Calculated properties

MACE-MPA-0 (machine-learned potential) gives SrTeO4 in #13 a bulk elastic modulus of 85 GPa.
r2SCAN+D3(BJ) gives H3SBr in #160 (remark: doubtful: it relaxed to a cell whose proportions differ from the given one's by over 8%) a bulk elastic modulus of 18 GPa.
PET-OMat-S (machine-learned potential) predicts that Ga2V2Nb in #12 has a bulk elastic modulus of 146 GPa.
MACE-MPA-0 (machine-learned potential) predicts that Pd8Cr in #139 has a bulk elastic modulus of 145 GPa.
PET-OMat-S (machine-learned potential) predicts that Co6Ru in #166 has a bulk elastic modulus of 186 GPa.
SevenNet-l3i5 (machine-learned potential) predicts that In5Ni2Zr in #139 has a bulk elastic modulus of 94 GPa.
DFT-r2SCAN gives W5MoSi2 in #115 a bulk elastic modulus of 292 GPa.
DFT-PBEsol gives Al5Ru in #140 a bulk elastic modulus of 110 GPa.
MACE-MPA-0 (machine-learned potential) predicts that FeMn3B2C2 in #6 (remark: doubtful: it relaxed to a cell whose proportions differ from the given one's by over 8%) has a bulk elastic modulus of 223 GPa.
MACE-MPA-0 (machine-learned potential) gives Ru3MoV2 in #123 a bulk elastic modulus of 231 GPa.
MACE-MPA-0 (machine-learned potential) predicts that Pt3Pd3W2 in #21 has a bulk elastic modulus of 262 GPa.
DFT-PBEsol predicts that Lu3YLa2O9 in #156 has a bulk elastic modulus of 143 GPa.
MACE-MPA-0 (machine-learned potential) predicts that Rh3Ta in #166 has a bulk elastic modulus of 283 GPa.
DFT-PBEsol predicts that Ni3PdB2 in #42 has a bulk elastic modulus of 266 GPa.
MACE-MPA-0 (machine-learned potential) predicts that PbThI2Br4 in #9 has a bulk elastic modulus of 11 GPa.
DFT-PBEsol gives Ni4Fe5Mn in #47 (remark: doubtful) a bulk elastic modulus of 206 GPa.
PET-OMat-S (machine-learned potential) predicts that Fe2WV in #123 has a bulk elastic modulus of 246 GPa.
SevenNet-0 (machine-learned potential) predicts that MnMgRbCl6 in #5 (remark: doubtful) has a bulk elastic modulus of 17 GPa.
Stillinger-Weber (force field) predicts that CdZnSe2 in Pmn21 has a bulk elastic modulus of 60 GPa.
PET-OMAD-S (machine-learned potential) predicts that Sc4Zn3Al in R-3m has a bulk elastic modulus of 75 GPa.
PET-OMat-S+D3(BJ) (machine-learned potential) predicts that PbCdI4 in C2/m has a bulk elastic modulus of 15 GPa.
SevenNet-0 (machine-learned potential) gives PdCo5 in #164 a bulk elastic modulus of 174 GPa.
PET-OMAD-S (machine-learned potential) gives YCu4As2 in P42/mnm a bulk elastic modulus of 112 GPa.
DFT-PBEsol gives AgK4Cl5 in #79 a bulk elastic modulus of 20 GPa.